DFT results

Co3Sn2S2 (R-3m) was studied in r2SCAN meta-GGA, where its E_f equals -0.29 eV/atom. In experiments on BaI2·2H2O (C2/c), the formation enthalpy is -1218 kJ/mol for BaI2(H2O)2 (monoclinic, 298 K). Within r2SCAN meta-GGA, monoclinic BaI2·2H2O (C2/c) is found to have an E_f of -1.43 eV/atom. Within r2SCAN+U, rhombohedral Ca4MnF10 (R-3m) is found to have an E_f of -3.99 eV/atom. Within r2SCAN meta-GGA, monoclinic Al4SnS7 (Pc) is found to have an E_f of -1.14 eV/atom.